Formula & Symmetry & System & Functional & Ionization energy [eV] \\
\hline
monoclinic CdPb$_3$SSe$_3$ (010) surface & Cm & 6.3 Å thick & HLE16 & 5.6 \\